Computed values

crystal  symmetry  case  method  remark  result  experimental value
TaAg5  P4/mmm  -  DFT-r2SCAN  -  DOS near E_F (about ±0.2 eV) 0.550 states/eV per atom  -
tetragonal SrPt2AlGe  P4/nmm  -  r2SCAN+SOC  -  DOS near E_F (about ±0.2 eV) 0.568 states/eV per atom  -
cubic NbVF6  Fm-3m  -  MS0  not the ground state  DOS near E_F (about ±0.2 eV) 0.878 states/eV per atom; spin polarization near the Fermi level -95.32 %; largest on-site spin moment 2.595 μB  -
A15 Nb3Te  -  -  r2SCAN+rVV10  -  DOS near E_F (about ±0.2 eV) 0.495 states/eV per atom  -
L12 Ni3Fe  Pm-3m  +3% biaxial strain in the (111) plane  DFT-HSE06  -  DOS near E_F (about ±0.2 eV) 0.161 states/eV per atom; spin polarization near the Fermi level 64.01 %; largest on-site spin moment 3.583 μB; ΔE vs. the undeformed cell 24.48 meV per atom; half-trace of the in-plane stress tensor (compression negative) 10.75 GPa  unstrained Fe0.25Ni0.75 (Pm-3m): ordered moment 3.1 μB (single crystal, for Fe, 300 K, atomically ordered, neutron scattering)
monoclinic In2BNP2  Cm  -  DFT-PBEsol  -  DOS near E_F (about ±0.2 eV) 0.064 states/eV per atom  -
TiCo2Ni  I-4m2  -  DFT (LDA)  -  DOS near E_F (about ±0.2 eV) 0.944 states/eV per atom; avg. Fermi velocity v_F 2.256 10⁵ m/s; spin polarization near the Fermi level -50.69 %; largest on-site spin moment 1.104 μB  -
Ti4CrN4  I4/m  +3.6% biaxial strain in the (001) plane  DFT-r2SCAN  -  DOS near E_F (about ±0.2 eV) 0.490 states/eV per atom; spin polarization near the Fermi level 9.50 %; largest on-site spin moment 2.652 μB; half-trace of the in-plane stress tensor (compression negative) 9.855 GPa  -
HfFe5  F-43m  -2% biaxial strain in the (001) plane  DFT-HSE06  -  DOS near E_F (about ±0.2 eV) 0.223 states/eV per atom; spin polarization near the Fermi level 24.05 %; largest on-site spin moment 3.128 μB  -
tetragonal WMoGeSi3  P4mm  +2.25% equibiaxial strain in (001), other strain components zero  DFT-r2SCAN  -  DOS near E_F (about ±0.2 eV) 0.081 states/eV per atom; ΔE vs. the undeformed cell 21.37 meV per atom; half-trace of the in-plane stress tensor (compression negative) 10.53 GPa  -
Zr5Cu3  P4/mmm  +1.5% biaxial strain in the (001) plane  LAK  -  DOS near E_F (about ±0.2 eV) 0.884 states/eV per atom  -
trigonal Nb4W2Mo3  P-3m1  -  rSCAN  -  DOS near E_F (about ±0.2 eV) 0.545 states/eV per atom  -
cubic Mg2Pd6B  Fm-3m  +3% strain along the [110] axis, no transverse cell relaxation  MS-PBEl  -  DOS near E_F (about ±0.2 eV) 0.399 states/eV per atom; ΔE vs. the undeformed cell 8.716 meV per atom; uniaxial tensile stress (negative in compression) 6.234 GPa  -
Ta2Al3  Cmcm  at 20 GPa  DFT-PBEsol  -  DOS near E_F (about ±0.2 eV) 0.535 states/eV per atom  -
orthorhombic Ca3Cu2O5  Immm  +0.5% (010) biaxial strain  DFT (LDA)  -  DOS near E_F (about ±0.2 eV) 0.234 states/eV per atom  -
rhombohedral HfTi2Ta2N5  R-3m  keeping the HfTi2Mo2N5 lattice  DFT-PBEsol  doubtful  DOS near E_F (about ±0.2 eV) 0.352 states/eV per atom  -